First-principles data

ωB97M-V/SMD//B3LYP-D4 predicts that HF<sub>2</sub>⁻-induced Si–H bond rupture in Si(SiH<sub>3</sub>)(OH)<sub>2</sub>-H (a molecular model of silicon) in aqueous media (3 added explicit waters, c(etchant) = 1 mol/L, along the associative path) (remark: this method missed its lab check) has a Gibbs free energy of the reactant complex relative to the separated reactants at 25 °C of 8.6 kJ/mol, a ΔG‡(TS1) vs. separated reactants (Si–F formation, 25 °C) of 49.1 kJ/mol, a ΔG(separated reactants → intermediate adduct) at 25 °C of 23.5 kJ/mol, a Gibbs energy change from the separated reactants to transition state 2 (Si–H bond scission accompanied by hydrogen transfer) at 25 °C of 46.9 kJ/mol and a ΔG<sub>PC</sub> relative to isolated reactants (T = 25 °C) of -86.8 kJ/mol.
r2SCAN-D4/SMD//B3LYP-D4 gives Si-Si bond cleavage in SiH(OSiH<sub>3</sub>)(SiH<sub>3</sub>)-SiH<sub>3</sub> (a cluster model of the native oxide on silicon) by HF<sub>2</sub>⁻ in aqueous solution (3 added explicit waters, c(etchant) = 1 mol/L, along the associative path) (remark: this method missed its lab check) a Gibbs free energy of the reactant complex relative to the separated reactants at 25 °C of 32.8 kJ/mol, a free energy of intermediate 1 (adduct) at 25 °C with respect to the separated reactants of 36.1 kJ/mol, a ΔG‡ of TS2 (Si–Si scission, 25 °C) measured from the separated reactants of 69.3 kJ/mol, a Gibbs energy of the 2nd intermediate with respect to the infinitely separated reactants at 25 °C (bond ruptured, new group attached to the centre) of 65.5 kJ/mol, a Gibbs energy ΔG of transition state 3 (involving 2 hydrogen transfers) at 25 °C referenced to the reactants at infinite separation of 65.8 kJ/mol and a ΔG<sub>PC</sub> relative to isolated reactants (T = 25 °C) of -88.4 kJ/mol.
r2SCAN-D4/SMD//B3LYP-D4 gives the aqueous oxidation of the Si-Si bond of Si(OH)-Si across the dimer of a nine-atom cage cut from Si(100) and capped with H (a cluster model of silicon) by HO2⁻ (stepwise oxidation mechanism, 3 additional explicit waters, etchant concentration 1 mol/L) (remark: this method missed its lab check) a Gibbs free energy of the reactant complex relative to the separated reactants at 25 °C of -26.4 kJ/mol, a ΔG‡(TS1) vs. separated reactants (Si–O formation, 25 °C) of 11.5 kJ/mol, a ΔG(separated reactants → intermediate adduct) at 25 °C of -12.3 kJ/mol, a free energy of the second transition state (Si–O bond forming, Si–Si and O–O bonds breaking, hydrogen transfer) with respect to the isolated reactants at 25 °C of -18.4 kJ/mol and a ΔG<sub>PC</sub> relative to isolated reactants (T = 25 °C) of -508.6 kJ/mol.
r2SCAN-D4/SMD//B3LYP-D4 gives the aqueous cleavage of the Si-N bond of SiH(OH)2-NHSiH3 (a cluster model of silicon nitride) by F⁻ (3 further explicit waters, etchant at 1 mol/L, associative path) (remark: this method missed its lab check) a Gibbs free energy of the reactant complex relative to the separated reactants at 25 °C of 9.2 kJ/mol, a ΔG‡(TS1) vs. separated reactants (Si–F formation, 25 °C) of 30.3 kJ/mol, a free energy of intermediate 1 (adduct) at 25 °C with respect to the separated reactants of 24.2 kJ/mol, a relative Gibbs energy of TS2 (hydrogen transfer, 25 °C, separated reactants as zero) of 46.7 kJ/mol, a relative free energy at 25 °C of the adduct formed as the second intermediate, with the sum of the isolated reactants set to zero of 40.8 kJ/mol and a ΔG<sub>PC</sub> relative to isolated reactants (T = 25 °C) of -9.6 kJ/mol.